Computed values

We ran collision-limit rate theory on ωB97M-V//ωB97X-D3(BJ) on the gas-phase protolysis Cu(hfac)(vtms) + N2H4 → Cu(NH2NH)(vtms) + Hhfac (Hhfac: hexafluoroacetylacetone (enol), hfac: hexafluoroacetylacetonate, vtms: vinyltrimethylsilane, SiC5H12) (remark: this method missed its lab check on rates; no saddle was found, and the real rate may be far lower) and found that its log10 of an upper bound on the fraction of collisions that lead to reaction at 100 °C in the high-pressure limit is -21.3, its log10 of an upper bound on the fraction of collisions that lead to reaction at 200 °C in the high-pressure limit is -16.5, its log10 of an upper bound on the fraction of collisions that lead to reaction at 300 °C in the high-pressure limit is -13.3 and its log10 of an upper bound on the fraction of collisions that lead to reaction at 400 °C in the high-pressure limit is -11.1. When the gas-phase ligand exchange ScCp2Cl + AlCl3 → ScCpCl2 + AlCpCl2 is calculated with collision-limit rate theory on ωB97M-V//ωB97X-D3(BJ) (remark: not checked against measurements; no saddle was found, and the real rate may be far lower; the pair may be trapped as a complex), the log10 of an upper bound on the fraction of collisions that lead to reaction at 100 °C in the high-pressure limit is -5.6, the log10 of an upper bound on the fraction of collisions that lead to reaction at 200 °C in the high-pressure limit is -4.1, the log10 of an upper bound on the fraction of collisions that lead to reaction at 300 °C in the high-pressure limit is -3.1 and the log10 of an upper bound on the fraction of collisions that lead to reaction at 400 °C in the high-pressure limit is -2.4.